Simulation summary

When S substituting for P in LaTiPO (space group P4/nmm) (1 in 8) is calculated with r²SCAN+SOC, the DOS within ~0.4 eV of E<sub>F</sub> is 0.462 states/eV per atom.